First-principles data

Crystal; Symmetry; System; Functional; Result
MoO2F2 (molybdenum dioxydifluoride); Cmcm, #63; at 600 K; r2SCAN+rVV10; lattice thermal conductivity (b) 3.2 W/(m K)
Hg6Si2O7; C2/m; at 300 K; r²SCAN; "lattice thermal conductivity (a) 2.7 W/(m K); lattice thermal conductivity (b) 0.89 W/(m K); lattice thermal conductivity (c) 0.81 W/(m K)"
SrZnV2O7; P2_1/c, #14; at 300 K; r²SCAN; "lattice thermal conductivity 2.1 W/(m K); isotopically pure lattice thermal conductivity 2.1 W/(m K); lattice thermal conductivity in 100 nm grains 1.7 W/(m K); lattice thermal diffusivity 0.89 mm²/s; isochoric heat capacity 2.32 MJ/(m³ K); heat capacity weighted anharmonic linewidth percent of frequency 3.6"
SrLaMgTaO6; Pc, #7; at 600 K; r²SCAN; "lattice thermal conductivity (a) 2.2 W/(m K); lattice thermal conductivity (b) 1.9 W/(m K); lattice thermal conductivity (c) 2.1 W/(m K)"